Computed values

Si at the hcp Ru Σ7(0001) twist boundary (on Ru sites, solute coverage 0.75 atoms/nm²) was studied in r2SCAN meta-GGA, where its shortest Si-Ru distance equals 2.40 Å, its Bader charge of the Si solute equals 0.44 e and its expansion normal to the boundary, relative to the clean one equals -0.01 Å. Σ3 (111)[1-10] symmetric tilt grain boundary of CsCl-structured RuAl with substitutional Si on Al sites (segregant areal density 3.24 nm^-2) was studied in r2SCAN meta-GGA (remark: the solute's site lies off the boundary plane), where its shortest Si-Ru distance equals 2.40 Å, its shortest Si-Al distance equals 2.99 Å, its Bader charge of the Si solute equals 0.61 e and its expansion normal to the boundary, relative to the clean one equals 0.00 Å.